Computed values

formula; space group; case; theory; result
Rb3Mn2O2F7; C2/c; -; DFT-r2SCAN; magnetic moment per atom 0.43 μ_B/atom
PdPtSi; F-43m; +3% biaxial strain in the (001) plane; DFT (LDA); "N(E) within ~0.2 eV of EF 0.397 states/eV per atom; mean Fermi speed 7.619 10⁵ m/s"